Calculated properties

Q: What does PBE0-D3(BJ)//ωB97X-D3(BJ) give for dissociative electron capture by CH2=CHCN in the gas phase to give CHCHCN⁻ and atomic hydrogen (parent molecule: acrylonitrile) (remark: not checked against measurements)?
A: The thermodynamic energy threshold E_thr at 0 K is 2.90 eV.

Task: estimate the B2GP-PLYP-D3(BJ)//ωB97X-D3(BJ) result for the gas-phase dissociative ionization e⁻ + Hf(NMe2)(OH)3 → Hf(OH)3⁺ + NMe2 + 2 e⁻ (remark: not checked against measurements).
Answer: thermodynamic energy threshold E_thr at 0 K 10.45 eV

Q: What does PBE0-D3(BJ)//ωB97X-D3(BJ) give for the gas-phase ion-pair formation e⁻ + Fe(iPr-amd) → Fe⁻ + iPr-amd⁺ (rearranged) + e⁻ (iPr-amd: N,N'-diisopropylacetamidinato) (remark: not checked against measurements; a ground state's spin is unsure)?
A: The thermodynamic energy threshold E_thr at 0 K is 8.27 eV.

Task: estimate the r2SCAN-D4//ωB97X-D3(BJ) result for the gas-phase dissociative ionization e⁻ + TaCl2(OEt) → TaCl2 + OEt⁺ (rearranged) + 2 e⁻ (remark: not checked against measurements; a ground state's spin is unsure).
Answer: thermodynamic energy threshold E_thr at 0 K 11.37 eV

Q: What does CCSD(T)//ωB97X-D3(BJ) give for the gas-phase ion-pair formation e⁻ + GeMe(SiH3) → GeMe⁺ + SiH3⁻ + e⁻ (remark: not checked against measurements)?
A: The thermodynamic energy threshold E_thr at 0 K is 8.03 eV.

Task: estimate the r2SCAN-D4//ωB97X-D3(BJ) result for the gas-phase dissociative electron attachment e⁻ + TaO(OMe) → TaO⁻ + OCH3 (remark: not checked against measurements).
Answer: thermodynamic energy threshold E_thr at 0 K 3.76 eV

Q: What does B2GP-PLYP-D3(BJ)//ωB97X-D3(BJ) give for the appearance of Cl⁺ from gaseous BFCl2 under electron impact (co-products: BFCl + 2 e⁻) (remark: not checked against measurements)?
A: The thermodynamic energy threshold E_thr at 0 K is 17.97 eV.

Task: estimate the r2SCAN-D4//ωB97X-D3(BJ) result for the gas-phase dissociative electron attachment e⁻ + AlH(SiMe3) → AlH + SiMe3⁻ (remark: not checked against measurements).
Answer: thermodynamic energy threshold E_thr at 0 K 1.00 eV

Task: estimate the r2SCAN-D4//ωB97X-D3(BJ) result for the gas-phase dissociative ionization e⁻ + HfF4(NMe3) → HfF4⁺ + NMe3 + 2 e⁻ (remark: not checked against measurements).
Answer: thermodynamic energy threshold E_thr at 0 K 14.92 eV

Task: estimate the r2SCAN-D4//ωB97X-D3(BJ) result for dissociative ionization of gaseous Bi(OH)3 by electron impact to give Bi(OH)2 + OH⁺ + 2 e⁻ (remark: not checked against measurements).
Answer: thermodynamic energy threshold E_thr at 0 K 16.32 eV

Q: What does PBE0-D3(BJ)//ωB97X-D3(BJ) give for the gas-phase dissociative ionization e⁻ + SiFCl3 → SiCl3 + F⁺ + 2 e⁻ (remark: not checked against measurements)?
A: The thermodynamic energy threshold E_thr at 0 K is 23.76 eV.

Task: estimate the ωB97M-V//ωB97X-D3(BJ) result for the gas-phase dissociative ionization e⁻ + Si(OH)(OMe)2 → Si(OMe)2⁺ + OH + 2 e⁻ (remark: not checked against measurements).
Answer: thermodynamic energy threshold E_thr at 0 K 11.80 eV